First-principles data

DFT-r2SCAN run on amorphous indium zinc oxide with an atomic In:Zn ratio of 1:5, Zn atom (with a share of the trapped electrons; neighbours O at 1.94, 1.98 and 2.06 Å; nearest metal In at 2.85 Å; 4.37 Å from the defect) at interstitial H (charge -1; as a hydroxyl; nearest metals Zn at 2.3 Å, Zn at 2.4 Å, Zn at 2.4 Å, Zn at 2.5 Å and In at 2.8 Å) (remark: a learned potential made the glass; it may ionize in a larger cell; metals trap two of the electrons, and in HSE06 such forms are almost never as stable as charge +1) finished: increase in s-electron count within the atomic sphere relative to the same atom without the defect = 0.05
LAK ΔSCF on r2SCAN geometries run on low-density amorphous InGaZnO4 (5.53 g/cm³), O atom (neighbours Ga at 1.83 Å (which has 4 O), Zn at 1.91 Å (4 O), Zn at 1.97 Å (4 O); 2.53 Å from the defect) at an O vacancy (charge 0; the missing O was bonded to 2 In and 2 Zn; nearest metals In at 1.6 Å, In at 1.9 Å, Zn at 2.4 Å, Zn at 3.1 Å and Ga at 3.6 Å) (remark: not checked against measurements; a learned potential made the glass) finished: O 1s core-level binding energy shift relative to the O average in the defect-free film = -0.03 eV
DFT-r2SCAN run on amorphous 1:3:2 indium-gallium-zinc oxide, O atom (of a hydroxyl; neighbours Ga at 1.89 Å (which has 5 O), Ga at 1.94 Å (5 O); H at 0.987 Å; 0.99 Å from the defect) at an O vacancy holding two H (charge +2; as one H on metal and a hydroxyl; the missing O was bonded to 1 Ga and 3 Zn; nearest metals Ga at 1.7 Å, Zn at 2.1 Å, Zn at 2.2 Å, Zn at 2.7 Å and Ga at 3.0 Å) (remark: such values missed their lab check; a learned potential made the glass; includes a lasting rearrangement of the glass) finished: electric quadrupole coupling constant C_Q of the O-17 nucleus = 7.78 MHz, quadrupolar asymmetry parameter ηQ = 0.47
r2SCAN+rVV10 run on methyl-terminated amorphous SiO2 with residual OH (2.8 Si-CH3 and 1.4 OH per nm²), a model of SiOCH, reaction O-[C4H12NSi]* + Ru(EtCp)(dmpd) → O-Ru(EtCp)* + [C4H12NSi]dmpd (Ru(EtCp)(dmpd) = (2,4-dimethylpentadienyl)(ethylcyclopentadienyl)ruthenium) at a full inhibitor layer of bis(dimethylamino)dimethylsilane (bound by SiMe2(NMe2)2 + H* → SiC4H12N* + C2H7N; 0.7 per nm²), 1.45 nm² of surface per supercell (remark: not checked against measurements; a higher saddle may lie on the way; one patch of a glass that a learned potential made; the slab may have a lower form) finished: apparent activation energy relative to the separated reactants = 2.58 eV, activation barrier from the adsorbed state = 3.31 eV
PBE0-D3(BJ) on r2SCAN+rVV10 geometries run on vitreous TiSi2O6, one H2 molecule, single-cell bottleneck in a ring containing 3 titanium, 3 silicon and 6 oxygen atoms, center-to-nearest-atom distance 2.16 Å in the pristine glass, closest approach 2.19 Å between H and O (remark: not checked against measurements; a learned potential made the glass) finished: activation energy of permeability (peak of the lowest-barrier path across the glass, gas-phase reference) = 0.39 eV, migration energy Em (deepest site to the peak of the lowest-barrier path across the glass) = 0.57 eV
HSE06 on r2SCAN+rVV10 geometries run on 5-layer stack of WS2 in AbA CaC BcB CbC BcB stacking, anion positions in capital letters, lowest atomic plane first (remark: not checked against measurements) finished: calculated E_gap = 1.68 eV
r2SCAN+rVV10//rev-vdW-DF2 run on MoO(OH)(ads) → MoO2(ads) + H(ads) on the Mo(110) surface (remark: the same calculation in rev-vdW-DF2 missed its lab check) finished: activation energy (Ea) relative to the adsorbed reactant state = 0.72 eV
ωB97M-V//r2SCAN+rVV10 run on fluorinated β-phase Ga2O3(010) with 11.6 F per square nanometre, reaction Ga* + F* + C2H6(g) → Ga(C2H5)* + HF(g) at a top Ga atom (originally bonded to 3 F and 2 O), periodic surface cell, 1.37 nm² in area (remark: not checked against measurements; the surface is metastable, as it has a lower form) finished: reaction energy of the ligand's uptake = 1.00 eV
HSE06 on r2SCAN geometries run on amorphous 1:2:1 indium-gallium-zinc oxide, O atom (bonded to 1 In and 3 Ga; to 1 In and 2 Ga without the defect; 3.99 Å from the defect) at an O vacancy (charge +2; the missing O was bonded to 3 Ga; nearest metals Ga at 2.5 Å, Ga at 2.7 Å, Ga at 3.3 Å, Zn at 3.3 Å and Zn at 3.4 Å) (remark: such values missed their lab check; a learned potential made the glass; includes a lasting rearrangement of the glass) finished: electric quadrupole coupling constant C_Q of the O-17 nucleus = -3.50 MHz
DFT-r2SCAN run on the Σ3 (11-1)/(-1-15)[1-10] asymmetric tilt grain boundary in fcc Ag (remark: not checked against measurements) finished: Griffith work of fracture of the perfect crystal on the boundary planes = 2.02 J m-2
rev-vdW-DF2//r2SCAN+rVV10 run on initially bare diamond(100), with symmetric dimers (2×1), after adsorbing 2.0 H per nm², reaction 1/2 H2(g) → H(surface), 1.01 nm² cell (remark: r2SCAN+rVV10 missed its lab check on metals; r2SCAN+rVV10's magnetism here may be an artefact) finished: mean energy of reaction for building up this coverage from zero = -1.96 eV
detailed balance with unit sticking on r2SCAN+rVV10//rev-vdW-DF2 run on cyclo[C(CH2)CHCHCHCH] adsorbed on Sc/Si-terminated ScSi(010) (axes c < a < b) (remark: the same calculation in rev-vdW-DF2 missed its lab check on binding energies) finished: log10(k_des/s⁻¹) at 200 °C = -17.8, log10(k_des/s⁻¹) at 300 °C = -11.6, log10(k_des/s⁻¹) at 400 °C = -7.3
ωB97M-V/C-PCM//B3LYP-D4 run on the aqueous cleavage of the Si-O bond of Si(OSiH3)2(OH)-OSiH3 (a cluster model of SiO2) by water (helped by H2PO4⁻), 3 further explicit waters, etchant at 1 mol/L, associative path (remark: this method missed its lab check; in ωB97M-V/SMD it lies below a neighboring minimum, so is no barrier from that side) finished: free energy of the H-transfer transition state TS3 relative to the isolated reactants at 25 °C = 50.4 kJ mol⁻¹, ΔG_TS4 relative to the sum of the isolated reactants (Si-O scission, T = 25 °C) = 52.2 kJ mol⁻¹
LAK + Boltzmann transport run on annealed fcc Ir(100) surface with 7.6 randomly deposited F atoms per nm², 2-sample average, 118 Å² lateral cell (remark: the same calculation in r2SCAN missed its lab check) finished: 1 - p (0 for a specular surface) = 0.812, (ρ − ρ_bulk)·d per surface of a thick film = 6.09 μΩ cm nm
ωB97M-V//ωB97X-D3(BJ) run on gaseous WCl5(NCO), name: pentachloro(isocyanato)tungsten (remark: not checked against measurements; far from the other functionals) finished: EA_vert = 4.17 eV, EA_ad = 4.40 eV, VDE (anion) = 4.58 eV
HSE06+rVV10 on r2SCAN+rVV10 geometries run on single Ag atom on free-standing monolayer 1H-MoS2 with a single Mo vacancy (remark: the same calculation in r2SCAN+rVV10 missed its lab check) finished: binding strength at the deepest site, measured from the isolated atom (positive if bound) = 3.89 eV, saddle-point energy for passing through, measured from the free-atom limit = -3.87 eV, most favourable site energy, adatom on the perfect sheet taken as zero = -3.17 eV, energy at the through-sheet saddle point with respect to an adatom on the defect-free sheet = -3.15 eV
r2SCAN-D4/SMD//B3LYP-D4 with no outer waters run on the aqueous conversion of [Mn(NH3)(OH)(H2O)4]²⁺ (octahedral, quintet) to [Mn(NH3)(OH)(H2O)3]²⁺ (square pyramidal, quintet), balanced by liquid water (remark: not checked against measurements) finished: standard Gibbs free energy change at 25 °C = 20.9 kJ mol⁻¹
optB88-vdW//rev-vdW-DF2 run on trigonal Ni2Al3 (space group P-3m1), (01-12) surface plane, axes: 4.0 × 4.0 × 4.9 Å (remark: not checked against measurements) finished: surface energy per unit area = 1.86 J m-2
optB88-vdW//rev-vdW-DF2 run on adsorbed CoH on Co/Si-terminated CoSi(100) (remark: the same calculation in rev-vdW-DF2 missed its lab check) finished: ΔEf vs. Co(s) and H2(g) = 0.47 eV
CCSD(T)//ωB97M-V run on gas-phase reaction AlBr3 + H2S → AlBr2(SH) + HBr (remark: not checked against measurements; the saddle lies below the separated products; the barrier from the reactants' complex may be much higher) finished: one-step enthalpic barrier at 298 K, measured from the isolated reactants = 20.1 kJ mol⁻¹
DFT-PBEsol run on perovskite polymorph of BaTiO3, (111) film clamped to the lattice of SrRuO3, space group R3m, pseudocubic axes a ≤ b ≤ c, single domain at 0 K and fixed strain (remark: the same calculation in r2SCAN+rVV10 missed its lab check; functionals disagree over twofold along one direction; the cell is polar, so this may be a frozen ferroelectric's response) finished: average total (electronic + ionic) dielectric constant = 76.7, zero-frequency dielectric constant for E ⊥ film plane = 59.5, static dielectric constant ε0 in the a direction = 76.1, static dielectric constant along b = 76.1, static relative permittivity along the c axis = 77.9
r2SCAN+rVV10 run on monoclinic P21/c HfO2 with 12.5% cation-site B doping and 3.12% of O sites vacant for charge compensation, no applied stress, one SQS realization with cell contents Hf28B4O62 finished: mean qB(B) = 2.43 e, mean qB(Hf) = 2.72 e, mean qB(O) = -1.38 e
r2SCAN+rVV10 run on freestanding (111)-oriented monoclinic Hf0.5Zr0.5O2 (P21/c) thin film with a thickness of 8 cation layers, Hf/Zr alternating plane by plane, after adsorption of 4 H2O per side per 49 Å² cell (remark: not checked against measurements; sensitive to the arrangement of H) finished: interlayer spacing between cation layers 1 and 2 (numbered from the surface with the higher vacuum level) = 2.830 Å, interlayer spacing between cation layers 2 and 3 (numbered from the surface with the higher vacuum level) = 2.830 Å, interlayer spacing between cation layers 3 and 4 (numbered from the surface with the higher vacuum level) = 2.826 Å, interlayer spacing between cation layers 4 and 5 (numbered from the surface with the higher vacuum level) = 2.826 Å, interlayer spacing between cation layers 5 and 6 (numbered from the surface with the higher vacuum level) = 2.826 Å, interlayer spacing between cation layers 6 and 7 (numbered from the surface with the higher vacuum level) = 2.828 Å
transition-state theory on ωB97M-V//r2SCAN+rVV10 run on a-Si3N4 slab terminated by NH2 (4.3 nm⁻²) and NH (4.3 nm⁻²), tetrakis(dimethylamido)hafnium adsorbed on a full inhibitor layer of pivalic acid (bound by tBuCOOH + NH2* → C5H9O2* + NH3; 3.4 per nm²), less one molecule per cell,, cell footprint 1.16 nm², gas pressure set to 10 Pa (remark: not checked against measurements; one patch of a glass that a learned potential made; the slab has a lower form; with estimated vibrations) finished: log10 θeq of the intact molecule at 250 °C, neglecting reactions = -8.0
PBE0-D3(BJ)//ωB97X-D3(BJ) run on electron-impact cracking of MoF5(NCO) gas to MoF4(NCO)⁺ + F + 2e⁻ (remark: not checked against measurements) finished: thermodynamic threshold (T = 0 K) = 12.81 eV
r2SCAN+rVV10 run on vacancy-compensated Zn-doped wurtzite GaN (Zn on 18.8% of cation sites, vacancies on 6.25% of N sites), no applied stress, one SQS realization with cell contents Ga39Zn9N45 finished: effective coordination number of Ga = 3.9, average length of bonds to Ga = 1.937 Å, effective coordination number of Zn = 3.2, average length of bonds to Zn = 1.965 Å, effective coordination number of N = 4.0, average length of bonds to N = 1.941 Å
rev-vdW-DF2//r2SCAN+rVV10 run on (10-14)-oriented CoCl2 surface, reaction Co* + 2 Cl* → Co vacancy + CoCl2(g) at a top Co atom (originally bonded to 5 Cl), periodic surface cell, 1.49 nm² in area (remark: not checked against measurements) finished: desorption energy of the volatile etch product = 2.12 eV
DFT-PBEsol run on monoclinic hafnium oxide, interstitial W (W_{i}) diffusion, path: the lowest for long-range travel along one line, charge +2 (remark: a change of spin could lower the barrier; a rival form or path lies close; not checked against measurements) finished: ΔP_min, lowest principal value of the transition-state elastic dipole tensor less the orientational average of the ground-state one (P > 0 for expansion) = -0.2 eV, intermediate principal value of the saddle-point elastic dipole tensor relative to the orientation-averaged ground state (positive = expansive) = 10.1 eV, maximum eigenvalue of the elastic dipole difference P_saddle − ⟨Pgs⟩, with ⟨ ⟩ the average over orientations (positive = expansive) = 15.4 eV
PBEsol on rescaled r2SCAN geometries run on cubic aluminum (space group Fm-3m), F-O pair (F off-centre on a vacant Al site and interstitial O), periodic simulation cell of 108 sites (remark: not checked against measurements; takes r2SCAN's k-mesh correction, which is too large for this functional; may include binding to the vacancy beside F; the interaction reaches far, so further shells and periodic images may matter; only an order of magnitude, with no vibrational entropy) finished: log10 of the equilibrium association constant K = [XY]/([X][Y]) in dilute solution at 100 °C (pair and free-solute concentrations per host atom) = 4.4, log10 of the equilibrium association constant K = [XY]/([X][Y]) in dilute solution at 400 °C (pair and free-solute concentrations per host atom) = 2.7
r2SCAN+rVV10 run on tetragonal (P42/nmc) ZrO2 with Se on 6.25% of the anion sites, fully relaxed Zr32O60Se4 supercell (remark: the tetragonal cell is distorted, and is tetragonal only on average; the cell is held, and may deform if free) finished: mean Born effective charge on Zr atoms = 5.39 e, mean Born effective charge on O atoms = -2.76 e, mean Born effective charge on Se atoms = -1.79 e
r2SCAN+rVV10 run on pseudomorphic Pd/Al(111) (remark: this method missed its lab check on wetting) finished: per-atom atomization energy of the first adsorbed monolayer, to free atoms and the bare substrate = 5.15 eV, energy per atom for the first ML to go subsurface, under the outermost substrate layer = -0.61 eV
ωB97M-V//ωB97X-D3(BJ) run on gas-phase reaction e + SbHBr → SbBr + H⁺ + 2e (remark: not checked against measurements) finished: thermodynamic threshold (T = 0 K) = 15.96 eV